Compound	Space group	Case	Theory	Remark	Result	lab value
Zn3CdS4	Amm2	+1.6% equibiaxial strain in (001), other strain components zero	r²SCAN	without LO-TO splitting	highest optical phonon frequency at Γ 321 cm⁻¹	-
ScZrNi2	Fm-3m	-	LDA	-	lowest zone-center optical phonon frequency (negative if imaginary) 63.62 cm⁻¹	-
Al3CuWNb	R3m	-	LDA	-	volume 14 Å3/atom	-
Cu5S4Te	R3m	-	MACE-MPA-0 (machine-learned potential)	-	elastic stiffness constant C44 15.74 GPa; Hill-averaged Poisson ratio 0.380; polycrystalline longitudinal sound velocity 4.300 km/s; transverse sound velocity v_t of the polycrystalline aggregate 1.890 km/s; elastic-constant Debye temperature T_D 236.8 K	-
AlZnAgTe3	P1	-	HSE	-	calculated VBM–CBM gap 1.5 eV	-
Hg2BC2	I4/mmm	-	GGA-PBEsol	-	enthalpy of formation 1.3 eV per atom	-
NiAgNbTa	P4mm	-	GGA-PBEsol	without LO-TO splitting	highest optical phonon frequency at Γ 212 cm⁻¹	-
WP2	C2/m	+5.4% shear strain between [100] and [010]	r²SCAN	-	mean distance to the closest neighbouring atom 2.366 Å; shortest bond length from P to its first coordination sphere 2.191 Å; longest P–neighbour distance in the first coordination sphere 2.806 Å	-
InNi3Ag2	R-3m	fixed Mg2Ni3In cell	r²SCAN	-	c-axis resistivity–mean free path product 11.71 10⁻¹⁶ Ω m²	-
LuSbI6	C2	(001) plane strained biaxially by +2%	HSE06+D3(BJ)	-	lowest zone-center optical phonon frequency (negative if imaginary) 35.52 cm⁻¹	-
WTaAl2	Cmmm	-	SCAN	-	enthalpy of formation -0.1 eV per atom	-
TaCo2Al	Fm-3m	-	GGA-PBEsol	-	magnetization M 0.5 Bohr magnetons per atom	saturation moment per atom = 0.375 μB (L2_1)
HfCaN2	P4/nmm	-	r²SCAN	doubtful	average electron effective mass 0.37 m_e	-
ZrGe	F-43m	-	r²SCAN	-	enthalpy of formation 0.1 eV per atom	-
YCa2SbO6	R3	-	r²SCAN	-	lowest zone-center optical phonon frequency (negative if imaginary) 160.9 cm⁻¹; relative permittivity ε_r (electronic contribution, averaged over directions) 3.642; static refractive index n(0) averaged over directions 1.908; optical anisotropy Δn (n_e − n_o) -0.026	-
BiRh4Mn4Sb3	P-43m	-	r²SCAN	-	magnetization M 1.2 Bohr magnetons per atom	-
zinc-blende germanium carbide	F-43m	-	GFN1-xTB (tight binding)	-	volume 12 Å3/atom	-
NiCN2	R-3m	-	revPBE0	-	calculated VBM–CBM gap 3.9 eV	-
ZrHfCa2SbP3	Pm	(001) plane strained biaxially by -1%	PET-MAD-S 1.6 (machine-learned potential)	without LO-TO splitting	highest optical phonon frequency at Γ 318 cm⁻¹	-
SnHgCu2Se2Te2	Fmm2	-	HSE	doubtful	calculated VBM–CBM gap 0.2 eV	-
Au3In2As5	R3m	-	GGA-PBEsol	-	mass density 7.831 g/cm^3; mean distance to the closest neighbouring atom 2.518 Å; a 4.174 Å; c lattice constant 50.40 Å; mean bond length between the As site and its 4 nearest neighbours 2.548 Å	-
Be3HgS2Te2	P3m1	-	LDA	doubtful: it relaxed to a cell whose proportions differ from the given one's by over 8%	volume 20 Å3/atom	-
RuCoMo4Nb6	I4/mmm	-	HISS	-	magnetization M 0.1 Bohr magnetons per atom	-
copper selenophosphate	P-43m	-	GGA-PBEsol	-	electronic density of states near the Fermi level (within about 0.2 eV) 0.337 states/eV per atom; polycrystalline shear modulus in the Voigt-Reuss-Hill approximation 24.64 GPa; Hill-averaged Young's modulus 66.59 GPa; elastic stiffness constant C11 94.64 GPa; elastic stiffness constant C12 64.72 GPa; elastic stiffness constant C44 34.42 GPa	-